DFT results

DFT-PBEsol predicts that ZnSnPAs in No. 160 has a volume of 24 Å³ per atom. hybrid DFT (HSE06) gives CsVBr6 in No. 12 a calculated band gap of 1.4 eV. PET-OMat-S (machine-learned potential) predicts that MgZr3Au2NiAl2 in Amm2 has a shear modulus (Hill average) of 41.31 GPa, a Young's modulus (Hill average) of 110.8 GPa, a Poisson's ratio (Hill average) of 0.341, a longitudinal speed of sound in a polycrystal of 4.598 km/s, a transverse speed of sound in a polycrystal of 2.259 km/s and an elastic Debye temperature of 286.4 K. MS-PBEl predicts that Ca3Ga2O6 in I4/mmm has a calculated smallest direct gap of 2.645 eV. hybrid DFT (HSE06) predicts that Ca2Ni3P4 in P-4m2 has a density of states within about 0.2 eV of the Fermi level of 0.326 states/eV per atom. r2SCAN+SOC gives Hf2WGa3 in No. 166 a formation energy of -0.4 eV per atom. DFT (r2SCAN) predicts that TaNi6Si4 in No. 187 has a volume of 12 Å³ per atom. hybrid DFT (HSE06) gives VRuBi in F-43m a calculated band gap of 1.1 eV. r2SCAN+rVV10 predicts that inverse Heusler Co2NiGa has a net magnetic moment of 1.0 μB per atom. DFT (r2SCAN) gives ZnS (zinc monosulfide) in No. 156 (+1.8% shear strain between [0001] and [1-100]) an energy relative to the unstrained cell of 0.600 meV/atom and a shear stress of 0.545 GPa. DFT (LDA) predicts that Ra2ZnSeO6 in Fm-3m has a formation energy of -2.0 eV per atom. DFT-PBEsol predicts that PtGaAgZn in No. 99 has a Drude plasma energy (mean over directions) of 7.899 eV, a Drude plasma energy (in the basal plane) of 8.096 eV, a Drude plasma energy (along c) of 7.489 eV, a resistivity times mean free path, ρλ (mean over directions) of 8.766 10⁻¹⁶ Ω m², a resistivity times mean free path, ρλ (in the basal plane) of 8.317 10⁻¹⁶ Ω m² and a resistivity times mean free path, ρλ (along c) of 9.828 10⁻¹⁶ Ω m². DFT (LDA) predicts that VSnS3Te in No. 156 has a volume of 21 Å³ per atom. hybrid DFT (HSE06) gives AgSn2Sb in No. 160 a density of states within about 0.2 eV of the Fermi level of 0.447 states/eV per atom and a mean Fermi velocity of 8.553 10⁵ m/s. DFT-PBEsol predicts that Ca2AlNO2 in No. 36 has a lowest optical phonon at the zone centre (negative if imaginary) of 104.1 cm⁻¹, a mean electronic relative permittivity of 3.906 and a long-wavelength refractive index (mean over directions) of 1.976. hybrid DFT (HSE06) gives CuAgAl2Se2Te2 in No. 1 a calculated smallest direct gap of 2.072 eV.